{"formula": "interstitial H near the Ge(001)/SiO2 interface", "case": "amorphous SiO2 layer, 2.4 Å away from interface 2, bonded to 1 oxygen when the charge is +1 and to 1 hydrogen when it is -1", "xc": "HISS", "remark": "one site in one model; the defect moves or rebonds away from this site; its depth differs with its charge; the same calculation in HSE06 missed its lab check", "+1/-1 trap level above the germanium valence band edge [eV]": 0.64}
{"formula": "Ge dangling bond (backed by two O and one Ge) with P in place of the Ge near the interface of GeO2 on Ge(001) (model 2)", "case": "at a depth of 1.2 Å in amorphous GeO2 from interface 1", "xc": "DFT-HSE06", "remark": "one site in one model; one charge is only metastable; the defect moves or rebonds away from this site; its depth differs with its charge; this method missed its lab check", "+1/0 trap level above the germanium valence band edge [eV]": -0.07}
{"formula": "Ge DB (three Ge back bonds) with the DB atom replaced by B near the HfO2/Ge(001) interface", "case": "in the germanium layer, 0.6 Å away from interface 2 with HfO2, bottom (001) face", "xc": "TASK", "remark": "one site in one model; the same calculation in HSE06 missed its lab check", "0/-1 trap level above the germanium valence band edge [eV]": 0.52}